Simulation summary

r2SCAN meta-GGA predicts that ScGe (scandium monogermanide) [Cmcm] (r2SCAN structure, axes c < a < b) has a ballistic conductance per area (across the (111) plane) of 0.563 ×10¹⁵ S/m².